Calculated properties

Sc5NiCu4 (space group P4/mmm) / DFT-r2SCAN / wavelength at the reflectance minimum 460 nm / R at the reflectance dip 30 %